The complex formed by a hafnium-on-yttrium substitution and hydrogen in an interstitial position in bixbyite Y2O3 (charge -1, C1 symmetry) was studied in PBEsol at r2SCAN's lattice, where its interatomic distance d_H–Y from the defect H, averaged over 4 adjacent Y atoms equals 2.315 Å.
Within DFT-HSE06, the complex formed by a boron-on-gallium substitution and a gallium vacancy in GaAs (charge -1, spin 1, about Cs symmetry, nucleus: As with 1 B at 2.16 Å and 3 Ga at 2.49 Å, 3.56 Å from the atom with the most spin) (remark: the isotropic part lacks core polarization; in a test radical the isotropic part was over 25% off the all-electron value) is found to have a ⁷⁵As isotropic hfcc of 17.9 MHz and a ⁷⁵As anisotropic hyperfine constant b (A∥ = a + 2b) of 5.95 MHz.
Within PBEsol ΔSCF on r2SCAN+rVV10 geometries, an N atom (in C8H25N4Sn; bonded to 2 C and Sn, and to Hf of the surface) of reacted Sn(NMe2)4 (turned into C8H25N4Sn (with H from the slab, on Hf and O)) on hydroxyl-terminated monoclinic HfO2 (-111) (terminal OH: 2.3 nm⁻², bridging OH: 2.3 nm⁻², H2O: 2.3 nm⁻²) (coverage 0.76 per nm²) (remark: not checked against measurements; other products may be lower) is found to have a XPS chemical shift of N 1s relative to nitrogen bonded to 2 C and Sn in gaseous tetrakis(dimethylamino)tin of -0.48 eV.
Within ωB97X-D3(BJ), the association complex formed by NbH2Cl3 and BH3 in the gas phase before they exchange ligands to yield NbH3Cl2 and BH2Cl (singlet) is found to have a separation of the boron and chlorine atoms between which the reaction forms a bond of 3.38 Å and a Mayer bond order of the B–Cl bond formed in the reaction of 0.00.